DFT results

According to DFT-r2SCAN, an In atom (bonded to 5 O; 3.65 Å from the defect) at an O vacancy holding one H (charge -1; as H on metal; the missing O was bonded to 2 In and 2 Zn; nearest metals Zn at 2.1 Å, In at 2.2 Å, In at 2.3 Å, Zn at 2.3 Å and Ga at 3.4 Å) in reduced-density amorphous InGaZnO₄ (ρ = 5.24 g cm⁻³) (remark: not checked against measurements; a learned potential made the glass; it may ionize in a larger cell; metals trap two of the electrons, and in HSE06 such forms are almost never as stable as charge +1; without the cell's charged background, about 0.2 eV higher per unit of positive charge; with the core hole its sign may differ) has an initial-state indium 1s core-electron binding energy minus its mean value in the film without defects of -0.24 eV and an initial-state chemical shift of the In 1s XPS binding energy from the same atom's defect-free value of -0.08 eV.